Calculations on a neutral Sn vacancy (site 3 of 5) in Sn5Ge5Si6 (P1) (32-atom cell, from the pure elements) with r2SCAN meta-GGA (remark: doubtful) yield an E_form of 1.71 eV.

Calculations on monoclinic CsAu₂F₇ (C2/c, no. 15) with PET-MAD-S 1.6 (machine-learned potential) yield an E_form of -1.65 eV atom⁻¹.

With MS2, we obtain for the monoclinic Al₅As₃Sb₂ (010) surface (Cm, no. 8) (film 6.2 angstroms in thickness) an ionisation energy of 5.42 eV.

Calculations on P_N (site 1 of 2) in rhombohedral Sc₅N₄ (R3̄m, no. 166) (with 25% phosphorus) with HSE06 hybrid DFT yield a density of states within about 0.4 eV of the Fermi energy of 0.273 states/eV per atom.

Calculations on monoclinic Y₄Zn₂Ge₂AsN₇ (Pm, no. 6) (dopants on mutually distant sites) with r²SCAN-L yield a calculated max. energy gap near E_F of 1.347 eV and a calculated energy gap between occupied and unoccupied states of 1.347 eV.

With DFT (PBEsol), we obtain for CrMnRh6 (P4/mmm) a density of states within about 0.4 eV of the Fermi energy of 0.978 states/eV per atom, a spin polarization near E_F of 31.02 % and a highest spin moment of any atom of 2.914 μ_B.

Calculations on the (110) surface of LaScAgGa (F-43m) (5.1 Å film) with HSE06 hybrid DFT (remark: doubtful: the gap is so narrow that the bands may be crossed or inverted) yield a calculated smallest direct gap of 0.267 eV.

With r2SCAN meta-GGA, we obtain for the (010) surface of Co2Ge3 (C2/c) (9.9 Å film) a density of states within about 0.2 eV of the Fermi energy of 0.433 states/eV per atom.

Calculations on Sb2SnTeSe4 (P1) with r²SCAN+D3(BJ) yield an effective mass of electrons of 0.82 m_0.

With HSE06 hybrid DFT, we obtain for Ba2HgSbBi (Cmc21) a calculated smallest direct gap of 0.257 eV.

Calculations on cubic Y₂IrNi (Fm3̄m, no. 225) with DFT-LDA yield a calculated band gap E_g of 0.00 eV.

With PET-OMat-S+D3(BJ) (machine-learned potential), we obtain for SrNiF4 (Cmc21) (remark: not the ground state) an average volume per atom of 13.7 A^3/atom.

With BLYP, we obtain for Nb substituting for Al in C11b Cr2Al (I4/mmm) (1 in 9) (remark: doubtful: it includes the strain energy of another functional's geometry) a ΔE_sub of 0.60 eV.

With r2SCAN meta-GGA, we obtain for the rhombohedral Ru₂Ni₂Cu₃ (112̄0) surface (R3m, no. 160) (film 5.1 angstroms in thickness) (remark: doubtful: the cells may be in different spin or electronic states, so their differences needn't come from the stated change) a surface energy of 2.37 J m⁻².

With DFT-LDA, we obtain for the tetragonal Fe₂TlS₂ (100) surface (I4/mmm, no. 139) (film 7.3 angstroms in thickness) a density of states within about 0.2 eV of the Fermi energy of 0.644 states/eV per atom.

With r²SCAN+rVV10, we obtain for O substituting for N (site 1 of 4) in ScIn7N8 (C2/m) (1 in 16) a ΔE_sub of -2.18 eV.

With r2SCAN meta-GGA, we obtain for the tetragonal Ba₂HfSe₄ (100) surface (I4/mmm, no. 139) (film 7.7 angstroms in thickness) an ionisation energy of 4.38 eV.

With DFT (PBEsol), we obtain for triclinic Bi₃As₂Se₂ (P1̄, no. 2) a calculated band gap E_g of 0.00 eV.

Calculations on tetragonal CaCu₂Zn₂ (I4/mmm, no. 139) with HSE06 hybrid DFT (remark: doubtful: it includes the strain energy of another functional's geometry) yield an E_form of -0.12 eV atom⁻¹.

With r²SCAN+SOC, we obtain for Vac_Zr× (site 1 of 2) in tetragonal Zr₃TiN₄ (I4/mmm, no. 139) (pure-element reservoirs, 32-atom supercell) (remark: doubtful: it includes the strain energy of another functional's geometry) an E_form of 3.16 eV.

Calculations on Vac_C× (next to 3 Hf and 3 Nb) in triclinic Hf₂Nb₂C₃ (P1̄, no. 2) (pure-element reservoirs, 35-atom supercell) with PET-OMAD-S (machine-learned potential) yield an E_form of 2.34 eV.

Calculations on the (010) surface of TiSi2C3 (Imm2) (9.6 Å film) with GW (G₀W₀@r²SCAN) yield a calculated smallest direct gap of 1.257 eV.

Calculations on Bi_Te (site 4 of 5) in monoclinic Hg₃Zn₂Te₅ (Cm, no. 8) (substituted fraction x = 1/15) with SevenNet-0 (machine-learned potential) yield a ΔE_sub of 0.89 eV.

With r2SCAN meta-GGA, we obtain for the (110) surface of Ta3Mo4Cr (P4/mmm) (8.9 Å film) a surface energy of 2.85 J m⁻².